Simulation summary

Calculations on monoclinic C₃H₆N₈O₃ [P2₁/c, #14] with r2SCAN+rVV10 yield a density of states effective mass for electrons of 3.3 m_e, an effective density of states for electrons at room temperature of 1.5e+20 cm⁻³, an energy separation to the next conduction band of 0.00 eV, an effective mass of a hole (m*h) of 7.3 m_e, a valence band DOS mass of 5.8 m_e and an effective density of states in the valence band at room temperature of 3.5e+20 cm⁻³. With HSE06, we obtain for tetragonal Np1 O1 S1 [P4/nmm, #129] a calculated electronic band gap of 0.43 eV. Calculations on rhombohedral intermetallic Sc₄PtZnGa₂ [R-3m, #166] with r2SCAN yield an unscreened Drude plasma frequency ħω_p of 3.61 eV, a ħω of the lowest plasmon of 13.68 eV, a solar absorptance of an opaque sample of 47 %, a light transmittance τv of a 10 nm layer of 28 %, a hyperbolic bandwidth of 0.00 eV and a mean imaginary dielectric constant ε₂ due to interband transitions at wavelengths of 800 to 2500 nm of 26. With r2SCAN, we obtain for monoclinic TlSrF₅ (thallium strontium fluoride) [C2/c, #15] an effective hole mass 17° away from the [10−1] direction of 2.8 m_e, an effective hole mass 3° away from the [101] direction of 20 m_e and a hole effective mass along b of 30 m_e.